According to r2SCAN+rVV10, Zr2ON2 (C2/m) has a theoretical density of 6.21 g cm⁻³, a signed distance to the hull of all other phases (positive above) of 48 meV atom⁻¹ and a cohesive energy Ec of 7.28 eV/atom.

According to r²SCAN, ScHf3N4 (Cmmm, orthorhombic) has a theoretical density of 11.48 g cm⁻³, a cohesive energy Ec of 7.29 eV/atom and a density of states at the Fermi energy of 0.27 per eV per atom.

At the r²SCAN level, Dy5AuTl4 (P4/mmm, tetragonal) shows a theoretical density of 11.72 g cm⁻³, a signed distance to the hull of all other phases (positive above) of 17 meV atom⁻¹ and a density of states at the Fermi energy of 0.62 per eV per atom.

According to r²SCAN, L10 PdAu has a theoretical density of 15.59 g cm⁻³, a signed distance to the hull of all other phases (positive above) of 16 meV atom⁻¹, a cohesive energy Ec of 3.86 eV/atom and a density of states at the Fermi energy of 0.48 per eV per atom.

At the r²SCAN level, BaP3 (C2/m) shows a theoretical density of 3.88 g cm⁻³, a signed distance to the hull of all other phases (positive above) of 34 meV atom⁻¹ and a cohesive energy Ec of 3.85 eV/atom.

At the GGA-PBEsol level, BaGe7N10 (Pc, monoclinic) shows a theoretical density of 5.19 g cm⁻³ and a signed distance to the hull of all other phases (positive above) of 34 meV atom⁻¹.

At the revTPSS level, melilite-type Ca2BeSi2O7 shows a theoretical density of 3.09 g cm⁻³. When it is measured, the density is 3.03 g/cm³ (gugiaite).

At the r²SCAN level, LiSrAs (Pnma) shows a theoretical density of 4.04 g cm⁻³, a signed distance to the hull of all other phases (positive above) of -63 meV atom⁻¹ and a cohesive energy Ec of 3.29 eV/atom.

At the r2SCAN+U level, perovskite DyVO3 shows a theoretical density of 7.72 g cm⁻³ and a signed distance to the hull of all other phases (positive above) of -59 meV atom⁻¹.

According to r²SCAN, Zr6ZnSb2 (P-62m, hexagonal) has a theoretical density of 7.20 g cm⁻³, a signed distance to the hull of all other phases (positive above) of -21 meV atom⁻¹, a cohesive energy Ec of 5.14 eV/atom and a density of states at the Fermi energy of 0.45 per eV per atom.

At the r2SCAN+rVV10 level, BiPdSe (P213) shows a theoretical density of 9.71 g cm⁻³, a signed distance to the hull of all other phases (positive above) of -32 meV atom⁻¹, a cohesive energy Ec of 3.65 eV/atom and a density of states at the Fermi energy of 0.39 per eV per atom. As measured, it has a density of 9.86 g/cm³ (padmaite).

At the r2SCAN+rVV10 level, BiInTe (P3m1, trigonal) shows a theoretical density of 6.91 g cm⁻³, a signed distance to the hull of all other phases (positive above) of 37 meV atom⁻¹, a cohesive energy Ec of 2.83 eV/atom and a density of states at the Fermi energy of 0.05 per eV per atom.

According to r²SCAN, Zr4CoGa (P4/mcc, tetragonal) has a theoretical density of 7.02 g cm⁻³, a signed distance to the hull of all other phases (positive above) of 51 meV atom⁻¹, a cohesive energy Ec of 5.37 eV/atom and a density of states at the Fermi energy of 1.02 per eV per atom.

According to r²SCAN, Ba4FeIrO8 (Cmmm, orthorhombic) has a theoretical density of 7.05 g cm⁻³, a signed distance to the hull of all other phases (positive above) of -24 meV atom⁻¹ and a cohesive energy Ec of 5.36 eV/atom.

At the r2SCAN+rVV10 level, BaIn3Sn2 (C2/m, monoclinic) shows a theoretical density of 6.54 g cm⁻³, a signed distance to the hull of all other phases (positive above) of 24 meV atom⁻¹, a cohesive energy Ec of 3.24 eV/atom and a density of states at the Fermi energy of 0.32 per eV per atom.

According to GGA-PBEsol, YNiC2 (Amm2, orthorhombic) has a theoretical density of 6.03 g cm⁻³, a signed distance to the hull of all other phases (positive above) of -69 meV atom⁻¹ and a density of states at the Fermi energy of 0.30 per eV per atom.